Si(111), with one H on each top Si atom, etch step (*Si)GeH2Cl + HF(g) + H2O(g) → *SiH + GeH2ClF(g) + H2O(g) (HF breaking the last Ge-Si back bond, with H2O as the proton's relay), 1.15 nm² cell
functional: RPBE//r2SCAN+rVV10
remark: r2SCAN+rVV10 missed its lab check on barriers
activation barrier relative to the adsorbed state: 1.94 eV
saddle-point energy relative to the separated reactants: 1.59 eV
activation energy of the reverse reaction, measured from the adsorbed products: 1.80 eV

non-crystalline In–Ga–Zn oxide with [In]:[Ga]:[Zn] = 10:1:1, In atom (with a share of the trapped electrons; neighbours O at 2.20, 2.20, 2.25 and 2.31 Å; nearest metal In at 2.99 Å; 1.68 Å from the defect) at an O vacancy (charge 0; the missing O was bonded to 3 In; nearest metals In at 1.7 Å, In at 2.1 Å, In at 2.1 Å, In at 3.1 Å and In at 3.6 Å)
functional: DFT-r2SCAN
remark: not checked against measurements; a learned potential made the glass; with the core hole its sign may differ
initial-state contribution to the In 1s binding energy shift from the average over In atoms in the defect-free film: 0.58 eV
In 1s binding energy shift without final-state effects, relative to the same atom in the absence of the defect: 0.46 eV

WCl5···SiH3NHSiH3 reactant complex leading to W(N(SiH3)2)Cl4 and HCl in the gas phase, doublet; second reactant: a molecular model of an imide bridge; surface modeled: silicon nitride
functional: PW6B95-D3(BJ)//ωB97X-D3(BJ)
remark: not checked against measurements; strong spin-orbit coupling is left out
enthalpy relative to the separated reactants at 298 K: -78.8 kJ mol⁻¹

gaseous BMe2(OtBu), name: (tert-butoxy)dimethylborane
functional: ωB97X-D3(BJ)
ZPE: 5.595 eV

InGaZnO4 (amorphous, low density, 4.75 g/cm³), O atom (bonded to 3 In; 3.37 Å from the defect) at an O vacancy holding one H (charge +1; as H on metal; the missing O was bonded to 3 In; nearest metals In at 2.0 Å, In at 2.2 Å, In at 2.3 Å, Ga at 3.2 Å and Zn at 3.6 Å)
functional: HSE06 on r2SCAN geometries
remark: such values missed their lab check; a learned potential made the glass
¹⁷O NMR quadrupolar coupling parameter C_Q: 6.01 MHz

diffusion of the Co vacancy along the coincidence interface of Si-terminated CoSi2(111) with N-terminated WC-type TaN(0001), lattices matched 7:12 by surface cells, in-plane rotation 10.9°, TaN lattice strained to fit by -2.2% and -2.2%
functional: DFT-r2SCAN
remark: this method missed its lab check; an idealized interface; a lower structure may exist; the clean interface may be only metastable
Em along [-101]: 1.59 eV
Em along [1-21]: 1.59 eV
migration barrier along the easiest direction, referenced to bulk: -1.04 eV
migration barrier in the easiest direction minus the bulk's, plus the segregation energy: -2.31 eV

CsCl-type RhMg, (111) surface orientation, in-plane transport direction orthogonal to [10-1], no grain boundaries, purely diffuse surface scattering
functional: r2SCAN + a Boltzmann size-effect model
remark: not checked against measurements; its bulk resistivity comes from a calculation that missed its lab check
square-wire resistivity at 295 K and 5 nm linewidth: 18.8 micro-ohm cm
square-wire resistivity at 295 K and 10 nm linewidth: 11.6 micro-ohm cm
square-wire resistivity at 295 K and 20 nm linewidth: 7.88 micro-ohm cm

an isolated pair of neutral Zn and Se atoms, lowest electronic state found, positive if the Se end is positive
functional: scalar-relativistic r2SCAN
permanent dipole moment (PDM) at R = 2 Å: -4.41 D
permanent dipole moment (PDM) at R = 2.2 Å: -4.79 D

ZrO2:Ba (3.12 cat%) in the monoclinic P21/c phase with compensating V_O on 1.56% of sites, epitaxially strained to the (001) plane of the polar phase at -1% biaxial strain, in its own lowest-energy orientation, single Zr31BaO63 SQS
functional: DFT (LDA)
remark: not checked against measurements
relative energy with respect to the ferroelectric Pca2_1 film: -16.4 meV per formula unit

non-crystalline In–Ga–Zn oxide with [In]:[Ga]:[Zn] = 1:4:1, O atom (bonded to 4 Ga; 3.99 Å from the defect) at interstitial H (charge +1; as a hydroxyl; nearest metals Ga at 2.3 Å, Zn at 2.5 Å, Ga at 2.5 Å, Ga at 2.5 Å and Zn at 2.8 Å)
functional: DFT-r2SCAN
remark: not checked against measurements; a learned potential made the glass; without the cell's charged background, about 0.2 eV higher per unit of positive charge; with the core hole its sign may differ
initial-state contribution to the O 1s binding energy shift from the average over O atoms in the defect-free film: 0.21 eV
O 1s binding energy shift without final-state effects, relative to the same atom in the absence of the defect: 0.10 eV

wurtzite Al0.75Sc0.25N with Zn on 8.33% of the cation sites and Ti on 8.33% of the cation sites, stress-free, one quasi-random Al28Sc12Ti4Zn4N48 cell
functional: DFT-HSE06
piezoelectrically stiffened longitudinal sound velocity along the c axis: 8.52 km/s

clean (0001) facet of Ru, (cyclopentadienyl)trimethoxohafnium adsorbed on a full inhibitor layer of acetic acid (bound by AcOH → C2H3O2* + ½ H2; 7.6 per nm²), less one molecule per cell,, A = 1.57 nm², P = 10 Pa
functional: transition-state theory on optB88-vdW//r2SCAN+rVV10
remark: not checked against measurements; with estimated vibrations
log10 θ_mol,eq (fractional, non-reactive) at 250 °C: -6.1

silicon–carbon bond scission by the OH⁻ ion in water for SiC or SiCO modeled as the cluster Si(OH)2F-CH2SiH3, microsolvated by 3 extra waters, 1 mol/L etchant, associative route
functional: ωB97M-V/SMD//B3LYP-D4
remark: this method missed its lab check
gas-phase electronic energy term in the Gibbs free energy barrier ΔG‡ at 25 °C: 103.4 kJ mol⁻¹
implicit solvation contribution to the free energy barrier at 25 °C: 14.5 kJ mol⁻¹
ΔZPE term of the free-energy barrier ΔG‡ at 25 °C: -6.2 kJ mol⁻¹
thermal correction to ΔH‡ at 25 °C (ZPE not included): -2.3 kJ mol⁻¹
entropic contribution (−TΔS‡) to the Gibbs free energy of activation at 25 °C: 5.7 kJ mol⁻¹

Si–F bond cleavage in Si(OH)2F-F by H2O in aqueous solution, 3 additional explicit water molecules, pure water, associative pathway, not the lowest one found
functional: ωB97M-V/C-PCM//B3LYP-D4
remark: this method missed its lab check
Gibbs free energy barrier at 25 °C (largest rise from the reactants or any preceding minimum): 60.8 kJ mol⁻¹

gas-phase reaction Mo(CO)5(PH3) → Mo(CO)5 + PH3
functional: ωB97M(2)//PBE0-D3(BJ)
remark: this method missed its lab check
reaction enthalpy for bond cleavage at 298 K: 149.1 kJ mol⁻¹

amorphous HfO2 surface with an OH density of 6.7 nm⁻², reaction O-[C6H11]* + MoCl5 → O-MoCl4* + [C6H11]Cl at a full inhibitor layer of 3-hexyne (bound by hexyne + H* → C6H11*; 2.5 per nm²), supercell area of 1.19 nm²
functional: r2SCAN+rVV10
remark: an unconfirmed saddle; one patch of a glass that a learned potential made
Bader atomic charge of the O atom taking part in the reaction, at the transition state: -1.06 e
Bader atomic charge of the C atom taking part in the reaction, at the transition state: -0.36 e
Bader atomic charge of the Mo atom taking part in the reaction, at the transition state: 2.26 e
Bader atomic charge of the Cl atom taking part in the reaction, at the transition state: -0.53 e

alpha-quartz SiO2 (P3221), Pd on Si's site, in its lowest form at each charge
functional: HSEsol
remark: the spin is unsure; the supercell may bias an open shell's anisotropy; not checked against measurements
lowest principal value of the force dipole tensor at defect charge q = 0 (positive when it dilates the crystal): -6.2 eV
second-largest principal component of the elastic dipole tensor for charge state 0 (positive if the defect expands the lattice): 3.3 eV
elastic dipole tensor, max. principal value (q = 0, > 0 for expansion): 6.6 eV

[TiOCl3(H2O)2]- in aqueous media, S = 0 state in an octahedral environment
functional: ωB97M-V/SMD//B3LYP-D4 with 12 explicit outer waters
net intrinsic atomic orbital charge of the outer-sphere water molecules: -0.06 e

(1-102)-oriented α-Al2O3 with a hydroxylated surface (4.1 terminal and 4.1 bridging OH sites/nm²), band of the O-H stretch of hydrogen-bonded OH bonded to three Al (5 modes per cell), simulation cell of 1.2 nm²
functional: rev-vdW-DF2
remark: not checked against measurements
infrared intensity I⊥ (per cell, field perpendicular to the surface plane): 770 km/mol

Ta (Im-3m), interstitial H at the coherent twin boundary on (112), after sliding sideways from the ideal structure
functional: RPBE on r2SCAN geometries
remark: not checked against measurements
minimum segregation energy over the fault sites (E_seg < 0 when bound): 0.029 eV
minimum segregation energy among sites near the fault, negative if attractive: 0.036 eV

isolated neutral Ir–Ir atom pair, lowest-lying electronic state obtained
functional: scalar-relativistic r2SCAN
highest occupied molecular orbital (HOMO) energy at r = 1.6 Å: -4.64 eV
highest occupied molecular orbital (HOMO) energy at r = 1.8 Å: -4.64 eV
highest occupied molecular orbital (HOMO) energy at r = 2 Å: -4.83 eV
highest occupied molecular orbital (HOMO) energy at r = 2.2 Å: -4.78 eV

Mo(110)-(2×1) with 0.5 ML of O in threefold hollow sites, C atom (bonded to 2 H, N and C) of intact adsorbed BuNH2, surface coverage 0.89 nm⁻²
functional: RPBE ΔSCF on r2SCAN+rVV10 geometries
remark: not checked against measurements
core-level C 1s binding-energy shift (relative to C bonded to 2 H, N and C in gaseous BuNH2, after adding the adsorbate-free surface's work function): -0.40 eV

180° wall between polar domains on the (11-20) plane of wurtzite Al0.833Gd0.167N, a-plane (armchair) inversion domain boundary, one random occupation of 240 lattice sites
functional: PBEsol on r2SCAN+rVV10 geometries
remark: not checked against measurements; the path didn't fully converge
mean ΔEDW,mig (flat wall, single step): 221 mJ/m²

TiO2 in the rutile structure with Al on 1 of the Ti sites and F on 1 of the O sites in 8 formula units, most stable candidate in the search, 0% biaxially strained (001) layer with monoclinic Cm symmetry
functional: r2SCAN+rVV10
remark: not checked against measurements
strain-induced energy change ΔE from the zero-stress state: 0.0 meV per formula unit
average in-plane stress (tensile positive): 0.0 GPa